First-principles data

| compound | space group | system | method | remark | result |
|---|---|---|---|---|---|
| gaseous Cu(CO) | - | name: carbonylcopper | binary-encounter-Bethe (BEB) theory on G0W0 levels//ωB97X-D3(BJ) | not checked against measurements | total electron-impact ionization cross section at 8 eV 0.304 Å²; total electron-impact ionization cross section at 10 eV 0.723 Å²; total electron-impact ionization cross section at 12 eV 1.29 Å²; total electron-impact ionization cross section at 15 eV 2.05 Å²; total electron-impact ionization cross section at 20 eV 3.30 Å²; total electron-impact ionization cross section at 30 eV 5.21 Å² |
| hydroxylated monoclinic ZrO2(001), with 7.5 bridging OH per nm² | - | C atom (in C9H17N2Zr; bonded to 3 H and N; C-N 1.47 Å; one of 2 alike) of the adsorbed product of the step O-H* + ZrCp(NMe2)3 → O-Zr(C5H5)(NMe2)2* + HNMe2, coverage 0.93 per nm² | r2SCAN+rVV10 | the product may have lower forms | shortest bond length C-H 1.09 Å; longest bond length C-H 1.10 Å; height above the adsorbate-free surface's top heavy atom 2.4 Å |
| baddeleyite-type HfO₂ | - | complex formed by a Sc dopant on a Hf site and Li at an interstitial site, lowest-energy configuration for each charge state | HSEsol | not checked against measurements | lowest principal value of the elastic dipole (positive if it expands the crystal) (charge 0) -2.6 eV; middle principal value of the elastic dipole (positive if it expands the crystal) (charge 0) 0.3 eV; highest principal value of the elastic dipole (positive if it expands the crystal) (charge 0) 7.5 eV |
| amorphous 1:4:1 indium-gallium-zinc oxide | - | O atom (bonded to 2 In, 1 Ga and 1 Zn; 3.03 Å from the defect) at an O vacancy (charge 0; the missing O was bonded to 3 Ga; nearest metals Ga at 1.2 Å, Ga at 1.7 Å, Ga at 3.0 Å, Zn at 3.1 Å and Ga at 3.5 Å) | LAK on r2SCAN geometries | such values missed their lab check; a learned potential made the glass | quadrupole coupling C_Q of ¹⁷O 2.42 MHz |
| Bi at the coincidence interface of Cu(111) with Al-terminated wurtzite AlN(0001) | - | one solute atom per 0.72 nm², matched at 13:9 surface cells, rotated by 13.9°, AlN strained by -2.2% and -2.2% | r²SCAN | this method missed its lab check; an idealized interface, with no sites tried inside the AlN; the conductor would break within itself first | Rice-Wang change in the work of separation per solute atom (negative if embrittling) (solute on the Cu fracture surface) -1.88 eV; change in the work of separation per area (solute on the Cu fracture surface) -0.42 J/m² |
| Os2Al3 | I4/mmm | free-standing 3.09 nm thick (101) film, 51 atomic layers, both faces Al-terminated and cut 0.59 Å above the next Al layer, 300 K, current along [010] | PBEsol + non-self-consistent spin-orbit coupling on rescaled r2SCAN geometries | not checked against measurements; functionals differ widely on its moments; run without spin, though it may be magnetic | ballistic conductance per width (Fermi level shifted by -0.2 eV) 27.4 G₀/nm; ballistic conductance per width (Fermi level shifted by -0.1 eV) 23.1 G₀/nm; ballistic conductance per width (Fermi level shifted by +0.1 eV) 18.7 G₀/nm; ballistic conductance per width (Fermi level shifted by +0.2 eV) 15.4 G₀/nm |
| isolated slab with 8 metal-atom layers built from bulk ferroelectric Pca21 Hf₀.₅Zr₀.₅O₂ in the (011) orientation | - | polar axis along c, alternating Hf and Zr planes, 5 H₂O adsorbed per 37 Å² surface cell on each side | r2SCAN+rVV10 | not checked against measurements; the bare film is only metastable; some molecules are loosely bound and turn easily; sensitive to the arrangement of H | change in ionisation energy from the bare film (from the bulk band edge, mean of both faces) 0.25 eV |
| SiH₄* dissociating to SiH₃* + H* on Co/Si-terminated CoSi(100) at 2.6 acac/nm² | - | 1.56 nm² cell, acac: acetylacetonate | RPBE//rev-vdW-DF2 | the barrier may be too high, as the path starts above the reactants' lowest state | activation barrier from the adsorbed reactant 0.56 eV; reverse activation barrier from the separately adsorbed products 0.05 eV |
| SiI₂-elimination step cyclo[CH(SiI₂)CHCHCHCH]* → (Cp)* + SiI₂* on a Mo/Si-terminated tetragonal MoSi₂(110) slab | - | - | r2SCAN+rVV10//rev-vdW-DF2 | not checked against measurements | reaction energy (each species adsorbed separately) 0.50 eV |
| H-terminated Ge(110) (apart from the reaction site) | - | band of the bend of GeH bonded to three Ge (4 modes per cell) beside the reacting site before the step BH3(g) → BH2* + H* (at two bonded surface atoms (bare Ge and bare Ge)), cell area 1.4 nm² | r2SCAN+rVV10 | - | harmonic wavenumber of the band's lowest mode 565 cm-1; harmonic wavenumber of the band's highest mode 581 cm-1 |
| clean (101̄0)-oriented AlN surface | - | O atom (in C5H2F5O2; bonded to H and C, and to Al of the surface; donating an H bond to O) of reacted hexafluoroacetylacetone (enol) (split into C5H2F5O2 (on Al and N) and F (on Al)), coverage 1.08 × 10¹⁴ cm⁻² | PBEsol ΔSCF on r2SCAN+rVV10 geometries | its lab check passed, but had no case like this; other products may be lower | core-level O 1s binding energy (from the vacuum level of the adsorbate-free surface, calibrated to one measured line) 539.39 eV |
| amorphous In-Ga-Zn oxide (In:Ga:Zn = 3:2:1) | - | Zn atom (with a share of the trapped electrons; neighbours O at 1.94, 2.00 and 2.19 Å; nearest metal Ga at 2.53 Å; 1.48 Å from the defect) at an O vacancy (charge 0; the missing O was bonded to 1 In, 1 Ga and 1 Zn; nearest metals Zn at 1.5 Å, Ga at 1.7 Å, In at 2.5 Å, In at 3.1 Å and Ga at 3.4 Å) | r²SCAN | a learned potential made the glass | gain of s electrons in the atom's sphere (relative to the same atom without the defect) 0.07 |
| conversion of adsorbed RhH(PF₃)₂ and adsorbed hydrogen into adsorbed Rh(PF₃)₂ and adsorbed H₂ on Al/Rh-terminated RhAl(110) | - | - | harmonic transition-state theory on r2SCAN+rVV10//rev-vdW-DF2 | the same calculation in rev-vdW-DF2 missed its lab check on barriers; only an estimate, as no saddle converged | log10 of the forward rate constant in s⁻¹ (200 °C, per site at unit coverages) 8.7; log10 of the forward rate constant in s⁻¹ (300 °C, per site at unit coverages) 9.5; log10 of the forward rate constant in s⁻¹ (400 °C, per site at unit coverages) 10.1; log10 of the backward rate constant in s⁻¹ (300 °C, per site at unit coverages) 11.3 |
| a free-standing (101) film of 6 cation layers cut from anatase (I41/amd) TiO2 | - | 2×1 cell, bare, doped with 1 Ba for Ti and 1 O vacancy per 39 Å² cell, dopants in the second cation layer | one-shot HSE06 on r2SCAN+rVV10 orbitals and geometries | not checked against measurements | solution energy (taking up rock-salt BaO and giving off rutile TiO2) 0.238 eV per Ba |
| freestanding (001)-oriented film of SnO₂ in the α-PbO₂ structure (Pbcn, 2 cation layers thick) | - | indices based on a 4.7 × 5.7 × 5.2 Å unit cell, bare surfaces | r2SCAN+rVV10 | not checked against measurements; the film left that phase as it relaxed, and what it became depends on the search | effective coordination number in cation layer 1 (counted from the surface, mean of both faces) 4.8 |
| (101)-oriented alpha-cristobalite SiO₂ with 4.9 Q3 Si-OH surface sites per nm² | - | band of the antisymmetric Hf-N stretch of N bonded to two C and Hf (mixed with the rock of CH3 bonded to N; bend of OH bonded to Hf and Si; one mode per cell) at the reacting site after the step B-O-H* + Hf(NMe2)4 → B-O-Hf(NMe2)3* + HNMe2 (earlier: BCl3 binds at O-H and loses Cl as HCl, then H2O replaces the grafted group's Cl with OH, releasing HCl (twice)), cell area 1.6 nm² | r2SCAN+rVV10 | the product may have lower forms | mean length of the stretching bonds 2.035 Å; Cartesian force constant between the bond's two atoms (along the bond) 17.5 eV/Å²; share of the named motion in the band 36 % |
| [Ti(C₃H₂O₄)(H₂O)₄]⁺ in aqueous solution | - | octahedral, doublet, ligand bound by 2 carboxyl O; ligand, in any protonation state: malonate | ωB97M-V/SMD//B3LYP-D4 with no outer waters | - | intrinsic atomic orbital charge on Ti 1.44 e; intrinsic atomic orbital charge on the malonate ligand -1.26 e; mean intrinsic atomic orbital charge per water ligand 0.21 e; intrinsic atomic orbital charge on the most positive H 0.447 e; spin population on Ti 0.97 |
| alpha-Al2O3 | R-3c | Bi on Al's site, charge -1, spin 1/2, about C3 symmetry, nucleus: Al with 6 O at 1.91 to 1.93 Å, 3.12 Å from the atom with the most spin | DD-PBE0 on HSE06 geometries | the isotropic part lacks core polarization | isotropic ²⁷Al hyperfine coupling a -5.29 MHz; axial ²⁷Al hyperfine coupling b (A∥ = a + 2b) 0.48 MHz |
| (0001) facet of LaF₃ | - | ligand transfer F* + B(OCH3)3 → OCH3* + BF(OCH3)2, which hands OCH3 to a top La atom (originally bonded to 9 F), 1.33 nm² surface cell | transition-state theory on RPBE//r2SCAN+rVV10 | r2SCAN+rVV10 missed its lab check on barriers; a higher saddle may lie on the way; a lower path may exist; the saddle covers only a later part of the step | log10 of the rate of crossing the barrier in s⁻¹ (from the gas at 1 Torr, per free site, 150 °C) -18.4; log10 of the rate of crossing the barrier in s⁻¹ (from the gas at 1 Torr, per free site, 250 °C) -15.0; log10 of the rate of crossing the barrier in s⁻¹ (from the gas at 1 Torr, per free site, 350 °C) -12.8 |
| bare TiC(100) | - | ordered monolayer of the carboxylic acid C9H18O2 (R-COOH → RCOO* + ½ H2, R = octyl), 4.29 molecules per nm², 2 per cell | optB88-vdW on rev-vdW-DF2 geometries | this kind of calculation missed its lab check; such changes were mostly too negative; noisy by about 0.05 eV | change in work function on coating -0.47 eV |
| zinc-blende GaAs | - | complex formed by a Ga antisite on the As site and a S dopant on an As site, charge -1, atom: Ga with 4 Ga at 2.35 to 2.37 Å, part of the defect | PBEsol ΔSCF on r2SCAN geometries | such values missed their lab check, which had only other elements; one k-point can split like atoms by about 0.3 eV | core-level Ga 2p binding-energy shift (relative to the perfect crystal) -1.72 eV |
| ZrSiO₄ in the amorphous state | - | one triplet O2 molecule, at the minimum-energy site of one simulation cell, centre 2.43 Å from the closest atom of the guest-free glass, closest contact O···O = 2.44 Å | r2SCAN on r2SCAN+rVV10 geometries | not checked against measurements; a learned potential made the glass; the search can miss sites where the gas takes an electron or reacts | solution energy (from the free gas, negative if bound) 0.45 eV |
| Si-N bond breaking by HF₂⁻(aq) in SiCN modeled as a SiF₃-NHSi(CH₃)₃ cluster | - | associative attack at 1 molar etchant, with 3 more water molecules included explicitly | ωB97M-V/C-PCM//B3LYP-D4 | this method missed its lab check | Gibbs energy of the fourth transition state relative to the separated reactants (Si-N breaks and H transfer, 25 °C) -10.5 kJ/mol; Gibbs energy of the product complex relative to the separated reactants (25 °C) -77.4 kJ/mol |
| amorphous Ga-Zn oxide (Ga:Zn = 2:1) | - | Zn atom (bonded to 3 O at 1.86 to 1.90 Å), defect-free, quenched sample 8 | HSE06 on r2SCAN geometries | such values missed their lab check; a learned potential made the glass | quadrupole coupling C_Q of ⁶⁷Zn 58.4 MHz |
| amorphous 3:1:2 indium-gallium-zinc oxide | - | O atom (bonded to 3 In and 2 Zn; 3.73 Å from the defect) at interstitial H (charge -1; as a hydroxyl; nearest metals Zn at 2.6 Å, In at 2.8 Å, Ga at 2.8 Å, In at 2.8 Å and Zn at 2.9 Å) | r²SCAN | such values missed their lab check; a learned potential made the glass; it may ionize in a larger cell; metals trap two of the electrons, and in HSE06 such forms are almost never as stable as charge +1 | quadrupole coupling C_Q of ¹⁷O 2.28 MHz; field-gradient asymmetry η 0.33 |
| Ti₂AlN | P6₃/mmc | bound B–vacancy pair, with the vacancy on the Ti site,, B next to 4 Al and 5 Ti, one Al atom moved from its own site to a site of Ti, including the vacancy's formation, B taken from α-rhombohedral B, removed Ti referred to the pure element | r2SCAN+rVV10 on rescaled r2SCAN geometries | not checked against measurements | solution energy (without zero-point energy) 4.22 eV |
| SiH3SiHSiH3 adsorbed on Si-terminated IrSi(011) (axes b < a < c) precovered with 4.4 PF3 per nm² | - | 1.57 nm² cell | rev-vdW-DF2 | this method missed its lab check on clean surfaces; an adsorbate has partly split; an adsorbed state may be short-lived | change in adsorption energy from the clean surface (positive if weaker) 1.40 eV |
| amorphous Ga2O3 | - | Ga atom (with a share of the trapped electrons; neighbours O at 1.85, 1.89 and 1.97 Å; nearest metal Ga at 2.44 Å; 5.19 Å from the defect) at interstitial H (charge -1; as a hydroxyl; nearest metals Ga at 2.4 Å, Ga at 2.5 Å, Ga at 2.6 Å, Ga at 2.6 Å and Ga at 2.9 Å) | LAK on r2SCAN geometries | such values missed their lab check; a learned potential made the glass; metals trap two of the electrons; includes a lasting rearrangement of the glass | quadrupole coupling C_Q of ⁷¹Ga 27.7 MHz; field-gradient asymmetry η 0.88 |
| orthorhombic antipolar ZrO₂ (space group No. 61, Pbca) containing praseodymium on 6.25% of its cation sites and charge-balancing oxygen vacancies on 1.56% of its O sites | - | fully relaxed Zr₃₀Pr₂O₆₃ supercell, one special quasi-random structure | GGA-PBEsol | not checked against measurements | energy relative to the polar Pca21 phase -4.8 meV per formula unit |
| GeO₂ in the amorphous state | - | reaction Ge-O + NH3 → Ge-NH2 + H-O of one molecule with one Ge-O bond, TS structure for a 1.77 Å scissile bond chosen as representative, where the attacked germanium has 4 O ligands and the leaving oxygen binds 2 Ge at 113° to the bond | r2SCAN+rVV10 | a learned potential made the glass; other bonds change too; the attacked bond doesn't fully break | Bader charge of the attacked Ge 2.48 e; Bader charge of the leaving O -1.28 e; Bader charge of the molecule's N -1.35 e; Bader charge of the transferred H 0.68 e |
| tetragonal P42/nmc Hf₀.₅Zr₀.₅O₂ with Y substituting 12.5% of the cation sites and F substituting 6.25% of the anion sites | - | fully relaxed Hf₁₄Zr₁₄Y₄O₆₀F₄ supercell, one special quasi-random structure | r2SCAN+rVV10 | the tetragonal cell is distorted, and is tetragonal only on average | density 7.878 g/cm³ |
| the transition state of the gas-phase reaction MoCp2 + Si(OH)(NH2)3 → MoH(OSi(NH2)3)Cp2 | - | triplet path; second reactant: a molecular model of a silanol on nitride; surface modeled: silicon nitride | ωB97X-D3(BJ) | - | magnitude of the imaginary frequency 744 cm-1; Mo-N distance (additional bond between the two reactants) 2.97 Å; Mo-N Mayer bond order (additional bond between the two reactants) 0.12; total Hirshfeld charge on the first reactant's atoms 0.44 e; net spin population on the first reactant's atoms 1.80 |